DFT results

RuSmBa2O6 (Fm-3m, no. 225) was studied in r²SCAN, where its DOS effective mass m_d* of the conduction band equals 1.5 m_0, its effective DOS N_c (T = 300 K) equals 4.5e+19 cm^-3, its energy separation to the next conduction band of the same spin equals 0.51 eV, its hole eff. mass equals 2.7 m_0, its hole DOS effective mass equals 3.4 m_0 and its effective density of states for holes at T = 300 K equals 1.6e+20 cm^-3.

Within r²SCAN+U+rVV10, FeCuI4 (I-4, no. 82) is found to have a DOS effective mass m_d* of the conduction band of 3.2 m_0, an effective DOS N_c (T = 300 K) of 1.5e+20 cm^-3, an energy separation to the next conduction band of the same spin of 0.11 eV, a hole eff. mass of 2.5 m_0, a hole DOS effective mass of 4.8 m_0 and an effective density of states for holes at T = 300 K of 2.7e+20 cm^-3.

In2AuAg3 (Cmmm, no. 65) was studied in r²SCAN, where its CIE L* equals 92, its colour parameter a* equals -1, its CIELAB yellow-blue coordinate b* equals 3 and its CIELAB chroma equals 3.

FeHf2P (P21/m, no. 11) was studied in r²SCAN, where its shear modulus μ equals 91.3 GPa, its modulus of elasticity equals 229 GPa, its Poisson's ratio σ equals 0.25, its calculated density equals 11.2 g/cm³, its bulk modulus under hydrostatic loading equals 155 GPa and its universal anisotropy factor A_U equals 0.44.

Within r²SCAN+rVV10, C10H10BrF6N2P (P21/c, no. 14) is found to have a N 2p PDOS per atom integrated over occupied states of 3.3, an occupied N 2p band center relative to the valence band maximum of -4.51 eV, a Br 4p PDOS per atom integrated over occupied states of 4.8, an occupied Br 4p band center relative to the valence band maximum of -1.31 eV, a F 2p PDOS per atom integrated over occupied states of 5.6 and an occupied F 2p band center relative to the valence band maximum of -4.01 eV.

Within r²SCAN+rVV10 shifted to the HSE06 gap, Y2NBr2Cl (C2/m, no. 12) is found to have a refractive index in the long-wavelength limit of 2.06, an electronic contribution to the dielectric constant of 4.25, a refractive index at 589 nm of 2.12, a birefringence in the long-wavelength limit of 0.059, an optical birefringence at 589 nm of 0.069 and an Abbe number V_d of 24.

Within r²SCAN, PdZnLa2O6 (P21/c, no. 14) is found to have a stiffness coefficient c44 of 73.3 GPa, a stiffness coefficient c55 of 63.7 GPa, a stiffness coefficient c66 of 63.5 GPa, a stiffness coefficient c15 of -6.9 GPa, a stiffness coefficient c25 of -3.2 GPa and a stiffness coefficient c35 of 6.2 GPa.

Within r²SCAN+rVV10, HfCo2Te3 (P21/m, no. 11) is found to have a mean atomic volume of 24.4 Å³ per atom.

C14H13N5O5 (P-1, no. 2) was studied in r²SCAN+rVV10 shifted to the HSE06 gap, where its calculated absorption onset energy minus bandgap equals 0.05 eV, its E_onset (direct absorption, α = 10/μm) equals 2.64 eV, its α_direct at λ = 589 nm equals 0.00 per μm and its ideal PCE at 0.5 μm absorber thickness (direct transitions only) equals 8.6 %.

Al2AgBa2 (C2/c, no. 15) was studied in r²SCAN, where its electric field gradient (EFG) V_zz at aluminum nuclei equals 1.55 ×10²¹ V/m², its Al quadrupolar asymmetry parameter η_Q equals 0.60, its absolute value of the nuclear quadrupole coupling constant of aluminum equals 5.50 MHz and its highest Al NQR frequency equals 1.55 MHz.

Sr2Cu2NpS5 (C2/m) was studied in r²SCAN, where its mean atomic volume equals 21.7 Å³ per atom.

Within r²SCAN+rVV10, Mg2AgK3Cl9 (C2/m, no. 12) is found to have a hole effective mass along [010] of 0.73 m_0.